DFT results

According to ωB97M-V//ωB97X-D3(BJ), the gas-phase dissociation HfF4(NH3)⁺ (in loosely held pieces) → HfF4 + NH3⁺ (remark: not checked against measurements) has a ΔE of dissociation at 0 K of 0.61 eV.
At the ωB97M-V//ωB97X-D3(BJ) level, SiFBr2I⁺ → F⁺ + SiBr2I in the gas phase (remark: not checked against measurements) shows a ΔE of dissociation at 0 K of 13.90 eV.
According to ωB97M-V//ωB97X-D3(BJ), the gas-phase dissociation Cu(acac)2⁺ → Cu(acac)⁺ + acac (acac: acetylacetonato) (remark: not checked against measurements; a ground state's spin is unsure) has a ΔE of dissociation at 0 K of 2.92 eV.
At the ωB97M-V//ωB97X-D3(BJ) level, the gas-phase dissociation TaCl5(SMe2)⁻ → TaCl4(SMe2)⁻ + Cl (remark: not checked against measurements) shows a ΔE of dissociation at 0 K of 4.24 eV.
According to ωB97M-V//ωB97X-D3(BJ), the gas-phase dissociation GaH(OMe)⁺ → GaH⁺ + OCH3 (remark: not checked against measurements) has a ΔE of dissociation at 0 K of 3.60 eV.
At the ωB97M-V//ωB97X-D3(BJ) level, the gas-phase dissociation GaCl2(OiPr)⁻ → GaCl2 + OiPr⁻ (remark: not checked against measurements) shows a ΔE of dissociation at 0 K of 3.49 eV.
According to ωB97M-V//ωB97X-D3(BJ), the gas-phase dissociation SiH(OEt)⁻ → SiH + OEt⁻ (remark: not checked against measurements) has a ΔE of dissociation at 0 K of 3.37 eV.
According to ωB97M-V//ωB97X-D3(BJ), the gas-phase dissociation chd⁺ → C6H7 (SMILES [CH]1C=CC=CC1) + H⁺ (parent molecule: 1,3-cyclohexadiene) (remark: not checked against measurements) has a ΔE of dissociation at 0 K of 8.68 eV.